First-principles data

La4Mg3Ge in #123, (110) biaxial strain, ε = +1% by PET-OMAD-S (machine-learned potential) => cell volume per atom 29.0 Å³/atom
zinc tin nitride in #160, initial structure: R3m by SevenNet-0+D3(BJ) (machine-learned potential) => cell volume per atom 13.7 Å³/atom
TiVN2 in R-3m, -1.2% uniaxial strain along [11-20] by PET-OMAD-S (machine-learned potential) => cell volume per atom 8.8 Å³/atom
GaIn6As7 in #146 by r²SCAN+rVV10 => cell volume per atom 27.2 Å³/atom
Ge3ZrO8 in #111 by r²SCAN => cell volume per atom 10.2 Å³/atom
MoZnN2 in #186 by PET-OMAD-S (machine-learned potential) => cell volume per atom 10.4 Å³/atom
Mn3Co4 in I4/mmm by MEAM (force field) => cell volume per atom 11.3 Å³/atom
Co2Cu in P-3m1 by PBEsol => cell volume per atom 10.7 Å³/atom
ZnGaNO in Pca21, -3% uniaxial strain along [100] by r²SCAN => cell volume per atom 11.5 Å³/atom
Pb2HfCaO6 in #99 by HSE06 => cell volume per atom 14.5 Å³/atom
Rh3TiZr2 in #71, +4.5% strain applied along the [001] axis by PET-OMat-S (machine-learned potential) => cell volume per atom 17.6 Å³/atom
MgZnSn2P4O16 in C2/m, +3% biaxial strain in the (001) plane by r²SCAN => cell volume per atom 12.0 Å³/atom